When neutral Se on the Te site (Se_{Te}) in NbRb3SeTe3 [No. 160] (cell size N_atoms = 32) is calculated with DD-r2SCANH, the theoretical widest gap near the Fermi level is 2.568 eV and the theoretical gap between filled and empty levels is 2.568 eV. When Cd2SeTe [No. 156] is calculated with HISS, the theoretical widest gap near the Fermi level is 1.410 eV and the theoretical gap between filled and empty levels is 1.410 eV. We ran DFT-PBEsol on Fe-site Ag (Ag_{Fe}) in FeRb2Se2O6 [No. 166] (1 of 4 replaced) and found that its theoretical widest gap near the Fermi level is 0.783 eV and its theoretical gap between filled and empty levels is 0.000 eV. When Zn-site Al (Al_{Zn}) (next to 3 S and 1 Te) in Zn3S2Te [No. 160] (1 of 12 replaced) is calculated with PBEsol+D3(BJ), the theoretical widest gap near the Fermi level is 0.366 eV and the theoretical gap between filled and empty levels is 0.000 eV.